AFQMC on cohesion (with the RPA's size correction) predicts that Fr2 Hg1 O2 [R-3m, #166] has an auxiliary-field QMC cohesive energy E_coh of 2.53 eV per atom and a correlation fraction of the cohesive energy (E_coh^corr/E_coh) of 66 %.